* triclinic C12H11HgI2N3O2 [P-1, triclinic]: r2SCAN+rVV10 N 2p electron count per atom (filled states) 3.4, occupied N 2p band centre relative to the VBM -5.35 eV, H 1s electron count per atom (filled states) 0.6, occupied H 1s band centre relative to the VBM -6.19 eV, I 5p electron count per atom (filled states) 5.5, occupied I 5p band centre relative to the VBM -2.00 eV
* orthorhombic Al2Se4Sn [Cccm, orthorhombic]: r2SCAN+rVV10 Al 3p electron count per atom (filled states) 1.7, Sn 5s electron count per atom (filled states) 1.9, occupied Sn 5s band centre relative to the VBM -5.38 eV, Sn 5p electron count per atom (filled states) 1.5, Se 4p electron count per atom (filled states) 4.6, occupied Se 4p band centre relative to the VBM -2.35 eV
* monoclinic Ag2Ba8Pd [C2/m, monoclinic]: DFT-r2SCAN Ba 5p electron count per atom (filled states) 6.0, occupied Ba 5p band center relative to the Fermi level -14.68 eV, Pd 4d electron count per atom (filled states) 9.7, occupied Pd 4d band center relative to the Fermi level -3.13 eV, Ag 4d electron count per atom (filled states) 9.9, occupied Ag 4d band center relative to the Fermi level -5.05 eV
* Sc5Rh4In [P4/mmm]: DFT-r2SCAN In 5p electron count per atom (filled states) 2.5, occupied In 5p band center relative to the Fermi level -2.74 eV
* Cs2NaZrOF5 [I4mm]: DFT-r2SCAN F 2p electron count per atom (filled states) 5.7, occupied F 2p band centre relative to the VBM -2.99 eV
* orthorhombic BaBr5Cs2In [Cmc21, orthorhombic]: r2SCAN+rVV10 In 5p electron count per atom (filled states) 0.9, Br 4p electron count per atom (filled states) 5.7, occupied Br 4p band centre relative to the VBM -2.49 eV
* monoclinic H2O4PRb [P21/c, monoclinic]: DFT-r2SCAN O 2p electron count per atom (filled states) 5.1, occupied O 2p band centre relative to the VBM -2.58 eV
* GeMoO4 [I41md]: r2SCAN+U Ge 4s electron count per atom (filled states) 0.6, occupied Ge 4s band centre relative to the VBM -9.08 eV, Ge 4p electron count per atom (filled states) 0.9, occupied Ge 4p band centre relative to the VBM -6.33 eV, Mo 4d electron count per atom (filled states) 3.7, occupied Mo 4d band centre relative to the VBM -4.02 eV